First-principles data

NaLuSSe in I4_1md, tetragonal, (110)-oriented surface, 11.9 Å film | r²SCAN | mean distance to the nearest neighbour: 2.660 Å | distance between the film's outermost nuclei: 10.39 Å | shortest distance between two atoms: 2.522 Å
cubic HgTe in F-43m, cubic, (110)-oriented surface, 6.9 Å film | GGA-PBEsol | mean distance to the nearest neighbour: 2.773 Å | distance between the film's outermost nuclei: 4.980 Å | shortest distance between two atoms: 2.764 Å
periclase (MgO), (001)-oriented surface, 6.3 Å film | r²SCAN | mean distance to the nearest neighbour: 2.088 Å | distance between the film's outermost nuclei: 4.243 Å | shortest distance between two atoms: 2.079 Å
D019 Al3La, (0001)-oriented surface, 9.2 Å film | GGA-PBEsol | mean distance to the nearest neighbour: 2.856 Å | distance between the film's outermost nuclei: 6.811 Å | shortest distance between two atoms: 2.759 Å
Ga2AlN3 in P-3m1, trigonal, (10-10)-oriented surface, 10.3 Å film | GGA-PBE | mean distance to the nearest neighbour: 1.980 Å | distance between the film's outermost nuclei: 9.088 Å | shortest distance between two atoms: 1.844 Å
fully lithiated graphite (LiC6), (10-10)-oriented surface, 14.9 Å film | GGA-PBEsol | mean distance to the nearest neighbour: 1.521 Å | distance between the film's outermost nuclei: 13.56 Å | shortest distance between two atoms: 1.291 Å
NbN, (10-10) film, about 8 Å thick, with Hf for the outermost Nb | GGA-PBE | mean distance to the nearest neighbour: 2.172 Å | height between the outermost atoms: 6.606 Å | distance from a replaced site to the nearest atom of the rest of the film: 2.164 Å
Al2InN3 in P3m1, trigonal, (11-20)-oriented surface, 9.8 Å film | GGA-PBE | mean distance to the nearest neighbour: 1.905 Å | distance between the film's outermost nuclei: 8.820 Å | shortest distance between two atoms: 1.787 Å
VBiP2Br2 in Pm, monoclinic, sheet, 2 layers | PBE+D3(BJ) | mean distance to the nearest neighbour: 2.487 Å | height between the outermost atoms: 8.959 Å | mean spacing of the layers: 5.765 Å
CuSe2 in Pnnm, orthorhombic, (100)-oriented surface, 7.4 Å film | GGA-PBEsol | mean distance to the nearest neighbour: 2.367 Å | distance between the film's outermost nuclei: 6.853 Å | shortest distance between two atoms: 2.349 Å
TiHfN in Cmmm, orthorhombic, (100)-oriented surface, 6.9 Å film | GGA-PBEsol | mean distance to the nearest neighbour: 2.097 Å | distance between the film's outermost nuclei: 5.975 Å | shortest distance between two atoms: 1.987 Å
WZ InP, (10-10)-oriented surface, 14.5 Å film | GGA-PBE | mean distance to the nearest neighbour: 2.543 Å | distance between the film's outermost nuclei: 12.66 Å | shortest distance between two atoms: 2.469 Å